DFT results

* orthorhombic Ag4Pt3IrAs in Amm2: r²SCAN+rVV10 ΔH_f 0.0 eV per atom
* YMnAsO6 in P312: r²SCAN, quasi-harmonic to first order direction-averaged linear expansion coefficient α_L(300 K) computed with the r2SCAN functional 4.6 10⁻⁶/K, r²SCAN mean coefficient of linear thermal expansion (CLTE) between 300 and 1000 K 6.0 10⁻⁶/K, mode-averaged Grüneisen parameter at 300 K calculated with the r²SCAN functional 0.91, α_V B_T (300 K, r²SCAN) 2.37 MPa/K
* tetragonal MnLa3ON4 in I4/mcm: r2SCAN maximum on-site magnetic moment 1.40 μB, magnetic polarization J 0.00 T, magnetic energy difference ΔE = E_other − E_FM (lowest-energy other order) -25 meV per magnetic atom
* monoclinic Ge2O3F2 in C2/c: r2SCAN ΔH_f -2.0 eV per atom
* tetragonal zinc tantalate in P42212: r²SCANh, of the electrons alone, at long wavelengths birefringence Δn 0.044, index of refraction (n) 2.180
* orthorhombic GaTi3O in Cmcm: r2SCAN mass per unit volume 5.67 g/cm³, signed distance to the hull of all other phases (positive above) -21 meV/atom, energy of cohesion 5.40 eV per atom, DOS at the Fermi level 0.65 per eV per atom
* monoclinic SbB3O6 in C2, gap: G0W0: the Bethe-Salpeter equation (on r²SCAN's bands) E_b^BSE (lowest singlet exciton) 1.079 eV, energy of the first bright exciton relative to the lowest singlet exciton 0.000 meV, splitting between the lowest singlet and the first non-dark singlet 0.000 meV, total oscillator strength of the lowest bright exciton 2.61 per nm³, oscillator strength of the first bright exciton along its strongest polarization direction 7.8 per nm³, E(S_1) − E(T_1) 1203.9 meV
* hexagonal Be13Pd2Li3 in P-6m2: r2SCAN cell volume per atom 10 Å^3/atom
* rhombohedral ordered Mg0.625Hg0.375Se2 in R-3: r²SCAN+rVV10 cell volume per atom 23 Å^3/atom
* orthorhombic chromium(VI) oxide in Pnma: HSE06 calculated direct band gap 3.54 eV [experiment: CrO3 (Ama2): band gap 2.0 eV]
* (102) tetragonal Cu4SrAs3 surface in P4/mmm: r2SCAN surface energy σ 0.5 J/m²
* monoclinic Ta2SrSi4O14 in Cm: r2SCAN ΔH_f -3.1 eV per atom